{"formula": "glassy Ge₃₅Te₂₉Sb₂₄S₁₂", "xc": "r2SCAN+rVV10", "remark": "a learned potential made the glass", "harmonic heat capacity (500 K) [J/(g K)]": 0.257, "harmonic heat capacity (600 K) [J/(g K)]": 0.258}
{"formula": "amorphous Mo58Cu23Zr19", "xc": "DFT (r2SCAN)", "remark": "a learned potential made the glass", "harmonic heat capacity (100 K) [J/(g K)]": 0.187, "harmonic heat capacity (150 K) [J/(g K)]": 0.232, "harmonic heat capacity (200 K) [J/(g K)]": 0.253, "harmonic heat capacity (250 K) [J/(g K)]": 0.264, "harmonic heat capacity (300 K) [J/(g K)]": 0.270, "harmonic heat capacity (400 K) [J/(g K)]": 0.276}
{"formula": "amorphous Hf61La31Zr8 oxide", "xc": "r2SCAN+rVV10", "remark": "a learned potential made the glass", "harmonic heat capacity (500 K) [J/(g K)]": 0.341, "harmonic heat capacity (600 K) [J/(g K)]": 0.351}
{"formula": "glassy ZrO₂-Ta₂O₅-TiO₂ (molar ratio 62.4:15.6:22)", "xc": "r2SCAN+rVV10", "remark": "a learned potential made the glass", "harmonic heat capacity (100 K) [J/(g K)]": 0.162, "harmonic heat capacity (150 K) [J/(g K)]": 0.252, "harmonic heat capacity (200 K) [J/(g K)]": 0.322, "harmonic heat capacity (250 K) [J/(g K)]": 0.375, "harmonic heat capacity (300 K) [J/(g K)]": 0.413, "harmonic heat capacity (400 K) [J/(g K)]": 0.463}
{"formula": "glassy TiO₂-Ta₂O₅-HfO₂-TeO₂ (molar ratio 54.9:14.3:8:22.9)", "xc": "r2SCAN+rVV10", "remark": "a learned potential made the glass", "harmonic heat capacity (100 K) [J/(g K)]": 0.172, "harmonic heat capacity (150 K) [J/(g K)]": 0.257, "harmonic heat capacity (200 K) [J/(g K)]": 0.324, "harmonic heat capacity (250 K) [J/(g K)]": 0.374, "harmonic heat capacity (300 K) [J/(g K)]": 0.412, "harmonic heat capacity (400 K) [J/(g K)]": 0.462}
{"formula": "glassy Zr₀.₆₇Al₀.₃₃O₀.₇₅N₀.₇₂", "xc": "r2SCAN+rVV10", "remark": "a learned potential made the glass", "harmonic heat capacity (100 K) [J/(g K)]": 0.173, "harmonic heat capacity (150 K) [J/(g K)]": 0.279, "harmonic heat capacity (200 K) [J/(g K)]": 0.365, "harmonic heat capacity (250 K) [J/(g K)]": 0.432, "harmonic heat capacity (300 K) [J/(g K)]": 0.482, "harmonic heat capacity (400 K) [J/(g K)]": 0.547}
{"formula": "amorphous Ge30S40Se30", "xc": "r2SCAN+rVV10", "remark": "a learned potential made the glass", "harmonic heat capacity (500 K) [J/(g K)]": 0.412, "harmonic heat capacity (600 K) [J/(g K)]": 0.417}
{"formula": "amorphous In71Ga19Si10 oxide", "xc": "r2SCAN+rVV10", "remark": "a learned potential made the glass", "harmonic heat capacity (100 K) [J/(g K)]": 0.176, "harmonic heat capacity (150 K) [J/(g K)]": 0.255, "harmonic heat capacity (200 K) [J/(g K)]": 0.316, "harmonic heat capacity (250 K) [J/(g K)]": 0.362, "harmonic heat capacity (300 K) [J/(g K)]": 0.396, "harmonic heat capacity (400 K) [J/(g K)]": 0.440}
{"formula": "amorphous As26Te40Se34", "xc": "r2SCAN+rVV10", "remark": "a learned potential made the glass", "harmonic heat capacity (100 K) [J/(g K)]": 0.197, "harmonic heat capacity (150 K) [J/(g K)]": 0.224, "harmonic heat capacity (200 K) [J/(g K)]": 0.237, "harmonic heat capacity (250 K) [J/(g K)]": 0.243, "harmonic heat capacity (300 K) [J/(g K)]": 0.247, "harmonic heat capacity (400 K) [J/(g K)]": 0.251}
{"formula": "non-crystalline Co₇₇Ta₁₂B₁₁", "xc": "DFT (r2SCAN)", "remark": "a learned potential made the glass", "harmonic heat capacity (100 K) [J/(g K)]": 0.189, "harmonic heat capacity (150 K) [J/(g K)]": 0.255, "harmonic heat capacity (200 K) [J/(g K)]": 0.292, "harmonic heat capacity (250 K) [J/(g K)]": 0.313, "harmonic heat capacity (300 K) [J/(g K)]": 0.327, "harmonic heat capacity (400 K) [J/(g K)]": 0.342}
{"formula": "amorphous Sn54Ga23In14Zn9 oxide", "xc": "r2SCAN+rVV10", "remark": "a learned potential made the glass", "harmonic heat capacity (100 K) [J/(g K)]": 0.168, "harmonic heat capacity (150 K) [J/(g K)]": 0.250, "harmonic heat capacity (200 K) [J/(g K)]": 0.314, "harmonic heat capacity (250 K) [J/(g K)]": 0.362, "harmonic heat capacity (300 K) [J/(g K)]": 0.397, "harmonic heat capacity (400 K) [J/(g K)]": 0.443}
{"formula": "amorphous Nb78Si15Ti7 oxide", "xc": "r2SCAN+rVV10", "remark": "a learned potential made the glass; the cells have voids", "harmonic heat capacity (100 K) [J/(g K)]": 0.211, "harmonic heat capacity (150 K) [J/(g K)]": 0.318, "harmonic heat capacity (200 K) [J/(g K)]": 0.402, "harmonic heat capacity (250 K) [J/(g K)]": 0.465, "harmonic heat capacity (300 K) [J/(g K)]": 0.514, "harmonic heat capacity (400 K) [J/(g K)]": 0.580}
{"formula": "glassy SiO₂-K₂O (molar ratio 83:17)", "xc": "r2SCAN+rVV10", "remark": "a learned potential made the glass", "harmonic heat capacity (100 K) [J/(g K)]": 0.322, "harmonic heat capacity (150 K) [J/(g K)]": 0.457, "harmonic heat capacity (200 K) [J/(g K)]": 0.566, "harmonic heat capacity (250 K) [J/(g K)]": 0.656, "harmonic heat capacity (300 K) [J/(g K)]": 0.731, "harmonic heat capacity (400 K) [J/(g K)]": 0.845}
{"formula": "glassy TiO₂-Al₂O₃ (molar ratio 69.3:30.7)", "xc": "r2SCAN+rVV10", "remark": "a learned potential made the glass", "harmonic heat capacity (500 K) [J/(g K)]": 0.891, "harmonic heat capacity (600 K) [J/(g K)]": 0.932}
{"formula": "glassy SiO₂-La₂O₃-ZrO₂ (molar ratio 67.5:25:7.5)", "xc": "r2SCAN+rVV10", "remark": "a learned potential made the glass", "harmonic heat capacity (100 K) [J/(g K)]": 0.201, "harmonic heat capacity (150 K) [J/(g K)]": 0.291, "harmonic heat capacity (200 K) [J/(g K)]": 0.361, "harmonic heat capacity (250 K) [J/(g K)]": 0.416, "harmonic heat capacity (300 K) [J/(g K)]": 0.460, "harmonic heat capacity (400 K) [J/(g K)]": 0.522}
{"formula": "glassy Hf₀.₅₁Y₀.₂₈Al₀.₂₁O₀.₇₅N₀.₆₇", "xc": "r2SCAN+rVV10", "remark": "a learned potential made the glass", "harmonic heat capacity (100 K) [J/(g K)]": 0.132, "harmonic heat capacity (150 K) [J/(g K)]": 0.196, "harmonic heat capacity (200 K) [J/(g K)]": 0.247, "harmonic heat capacity (250 K) [J/(g K)]": 0.286, "harmonic heat capacity (300 K) [J/(g K)]": 0.315, "harmonic heat capacity (400 K) [J/(g K)]": 0.353}
{"formula": "glassy ZrO₂-Al₂O₃ (molar ratio 82.4:17.6)", "xc": "r2SCAN+rVV10", "remark": "a learned potential made the glass", "harmonic heat capacity (500 K) [J/(g K)]": 0.615, "harmonic heat capacity (600 K) [J/(g K)]": 0.638}
{"formula": "amorphous Al55Hf45 oxide", "xc": "r2SCAN+rVV10", "remark": "a learned potential made the glass", "harmonic heat capacity (500 K) [J/(g K)]": 0.477, "harmonic heat capacity (600 K) [J/(g K)]": 0.498}
{"formula": "glassy Si₀.₈₇Ba₀.₁₃O₀.₆₆N₀.₈₁", "xc": "r2SCAN+rVV10", "remark": "a learned potential made the glass", "harmonic heat capacity (500 K) [J/(g K)]": 0.756, "harmonic heat capacity (600 K) [J/(g K)]": 0.806}
{"formula": "glassy Si₀.₆₉N₀.₁₆H₀.₁₅ (2.211 g/cc)", "xc": "r2SCAN+rVV10", "remark": "a learned potential made the glass", "harmonic heat capacity (500 K) [J/(g K)]": 0.947, "harmonic heat capacity (600 K) [J/(g K)]": 0.990}
{"formula": "glassy Al₂O₃-SiO₂-CaO (molar ratio 52.7:35.1:12.2)", "xc": "r2SCAN+rVV10", "remark": "a learned potential made the glass", "harmonic heat capacity (100 K) [J/(g K)]": 0.241, "harmonic heat capacity (150 K) [J/(g K)]": 0.408, "harmonic heat capacity (200 K) [J/(g K)]": 0.552, "harmonic heat capacity (250 K) [J/(g K)]": 0.671, "harmonic heat capacity (300 K) [J/(g K)]": 0.766, "harmonic heat capacity (400 K) [J/(g K)]": 0.902}
{"formula": "amorphous Co57P16Nb15B12", "xc": "DFT (r2SCAN)", "remark": "a learned potential made the glass", "harmonic heat capacity (100 K) [J/(g K)]": 0.210, "harmonic heat capacity (150 K) [J/(g K)]": 0.296, "harmonic heat capacity (200 K) [J/(g K)]": 0.349, "harmonic heat capacity (250 K) [J/(g K)]": 0.381, "harmonic heat capacity (300 K) [J/(g K)]": 0.402, "harmonic heat capacity (400 K) [J/(g K)]": 0.426}
{"formula": "glassy Hf₀.₆₇Y₀.₃₃O₁.₁₆N₀.₄₅", "xc": "r2SCAN+rVV10", "remark": "a learned potential made the glass", "harmonic heat capacity (500 K) [J/(g K)]": 0.337, "harmonic heat capacity (600 K) [J/(g K)]": 0.348}
{"formula": "glassy C₂₉N₃₅Si₃₆ (2.756 g/cc)", "xc": "r2SCAN+rVV10", "remark": "a learned potential made the glass", "harmonic heat capacity (100 K) [J/(g K)]": 0.162, "harmonic heat capacity (150 K) [J/(g K)]": 0.323, "harmonic heat capacity (200 K) [J/(g K)]": 0.477, "harmonic heat capacity (250 K) [J/(g K)]": 0.614, "harmonic heat capacity (300 K) [J/(g K)]": 0.730, "harmonic heat capacity (400 K) [J/(g K)]": 0.905}
{"formula": "amorphous In71Ga29 oxide", "xc": "r2SCAN+rVV10", "remark": "a learned potential made the glass", "harmonic heat capacity (100 K) [J/(g K)]": 0.173, "harmonic heat capacity (150 K) [J/(g K)]": 0.251, "harmonic heat capacity (200 K) [J/(g K)]": 0.312, "harmonic heat capacity (250 K) [J/(g K)]": 0.356, "harmonic heat capacity (300 K) [J/(g K)]": 0.387, "harmonic heat capacity (400 K) [J/(g K)]": 0.427}
{"formula": "non-crystalline Co₅₄B₂₆Fe₂₀", "xc": "DFT (r2SCAN)", "remark": "a learned potential made the glass", "harmonic heat capacity (100 K) [J/(g K)]": 0.220, "harmonic heat capacity (150 K) [J/(g K)]": 0.322, "harmonic heat capacity (200 K) [J/(g K)]": 0.386, "harmonic heat capacity (250 K) [J/(g K)]": 0.428, "harmonic heat capacity (300 K) [J/(g K)]": 0.456, "harmonic heat capacity (400 K) [J/(g K)]": 0.490}
{"formula": "amorphous Ti58Ca24Si12W6", "xc": "DFT (r2SCAN)", "remark": "a learned potential made the glass; the alloy has partly unmixed", "harmonic heat capacity (500 K) [J/(g K)]": 0.469, "harmonic heat capacity (600 K) [J/(g K)]": 0.473}
{"formula": "glassy Hf₀.₅Lu₀.₃₉Si₀.₁₁O₁.₄₇N₀.₂₂", "xc": "r2SCAN+rVV10", "remark": "a learned potential made the glass", "harmonic heat capacity (500 K) [J/(g K)]": 0.319, "harmonic heat capacity (600 K) [J/(g K)]": 0.330}
{"formula": "amorphous Si12Se88", "xc": "r2SCAN+rVV10", "remark": "a learned potential made the glass", "harmonic heat capacity (100 K) [J/(g K)]": 0.229, "harmonic heat capacity (150 K) [J/(g K)]": 0.272, "harmonic heat capacity (200 K) [J/(g K)]": 0.296, "harmonic heat capacity (250 K) [J/(g K)]": 0.310, "harmonic heat capacity (300 K) [J/(g K)]": 0.318, "harmonic heat capacity (400 K) [J/(g K)]": 0.328}
{"formula": "glassy SiO₂-Ga₂O₃-ZnO-WO₃ (molar ratio 34.5:14.9:28.7:21.8)", "xc": "r2SCAN+rVV10", "remark": "a learned potential made the glass", "harmonic heat capacity (500 K) [J/(g K)]": 0.557, "harmonic heat capacity (600 K) [J/(g K)]": 0.583}
{"formula": "glassy Si₀.₉₅Mg₀.₀₅O₁.₅₂N₀.₂₉", "xc": "r2SCAN+rVV10", "remark": "a learned potential made the glass; the cells have voids", "harmonic heat capacity (500 K) [J/(g K)]": 0.972, "harmonic heat capacity (600 K) [J/(g K)]": 1.04}
{"formula": "glassy Te₈₅Se₁₀Ge₅", "xc": "r2SCAN+rVV10", "remark": "a learned potential made the glass", "harmonic heat capacity (100 K) [J/(g K)]": 0.174, "harmonic heat capacity (150 K) [J/(g K)]": 0.191, "harmonic heat capacity (200 K) [J/(g K)]": 0.198, "harmonic heat capacity (250 K) [J/(g K)]": 0.201, "harmonic heat capacity (300 K) [J/(g K)]": 0.203, "harmonic heat capacity (400 K) [J/(g K)]": 0.205}